r²SCAN+rVV10 gives a Sc-for-In substitution in indium(III) antimonide-I a net atomic charge of Sc from Bader analysis, defect charge state 0 of 1.59 e.